DFT results

[r²SCAN+U shifted to the HSE06 gap] Co₃(PO₄)₄ (space group P2₁/c, monoclinic): refractive index at long wavelengths = 2.70, electronic permittivity = 7.29, refractive index at 589 nm = 2.37, birefringence at long wavelengths = 0.324, birefringence at 589 nm = 1.940, onset of direct absorption at 1 per μm = 0.90 eV
[DFT (r2SCAN)] Au4Ga2Bi3 (space group C2/m): absorption of a small sphere in water (400 to 700 nm) = 10 μm²/μm³, absorption of a small sphere in water (700 to 1350 nm) = 2.7 μm²/μm³
[r²SCAN+SOC] Sr₂GaRuO₆ (space group Fm3̄m, cubic): magnetic anisotropy constant = 0.31 MJ/m³, magnetic anisotropy energy = 0.23 meV per magnetic atom
[DFT (r2SCAN)] Hf₅N₄ (space group I4/m, tetragonal): reflectance (450 nm) = 59 %, reflectance (550 nm) = 68 %, reflectance (633 nm) = 61 %, reflectance (650 nm) = 59 %
[r²SCAN+U] BaCo₃V₂O₈(OH)₂ (space group R3̄m, rhombohedral): electron effective mass = 13.00 electron masses
[r²SCAN+rVV10] CuTaNbS₄ (space group P3m1, trigonal): colour CIELAB (L*) = 65, colour CIELAB (a*) = 2, colour CIELAB (b*) = 0.00, colour CIELAB (C*) = 2
[r²SCAN+rVV10] C₁₂H₁₀N₆ (space group P1̄, triclinic): volume = 9.3 Å³ per atom
[r²SCAN+rVV10] CaGa₂Br₆ (space group R3, rhombohedral): energy above hull = 5 meV/atom, cohesive energy = 3.23 eV/atom, density = 3.81 g/cm³
[DFT (r2SCAN)] RbNaZrO₃ (space group C2/c, monoclinic): field gradient Vzz (Rb) = 7.77 ×10²¹ V/m², field gradient's asymmetry (Rb) = 0.10, quadrupole coupling size (Rb) = 25.1 MHz, highest NQR line (Rb) = 12.6 MHz, field gradient Vzz (Na) = -0.34 ×10²¹ V/m², field gradient's asymmetry (Na) = 0.74
[DFT (r2SCAN)] MgPuF₆ (space group Fm3̄m, cubic): magnetisation = 0.33 T
[DFT (r2SCAN)] Hf₄Rh₇Ge₆ (space group Im3̄m, cubic): field gradient Vzz (Hf) = 42.1 ×10²¹ V/m², field gradient's asymmetry (Hf) = 0.00, quadrupole coupling size (Hf) = 3432 MHz, highest NQR line (Hf) = 736 MHz, field gradient Vzz (Ge) = 2.39 ×10²¹ V/m², field gradient's asymmetry (Ge) = 0.00
[DFT (r2SCAN)] ZrNbAu (space group P4/nmm, tetragonal): permittivity at 633 nm (ε1) = 4.7, permittivity at 633 nm (ε2) = 20
[DFT (r2SCAN)] Sc₅Ga₂As₂ (space group Cmce, orthorhombic): magnetic moment = 0.10 μB per atom
[DFT (r2SCAN)] Hf₅Co₂Ir (space group I4/mcm, tetragonal): unscreened plasma energy of free electrons = 2.43 eV, least unscreened plasma energy over polarisations = 2.38 eV, lowest plasmon = 17.20 eV, sunlight absorbed by an opaque piece = 41 %, daylight through a 10 nm film = 20 %, width of hyperbolic range = 0.00 eV
[r²SCAN+SOC] Na₃ZnB₅O₁₀ (space group P2₁/c, monoclinic): valence spin splitting = 0.00 meV, valence spin splitting coefficient α = 0.00 eV Å, conduction spin splitting = 0.00 meV, conduction spin splitting coefficient α = 0.00 eV Å
[r²SCAN+rVV10] Sr₂ZnBiSb (space group Cmc2₁, orthorhombic): hole mass (along a) = 0.34 m_e, hole mass (along c) = 0.45 m_e, hole mass (along b) = 0.51 m_e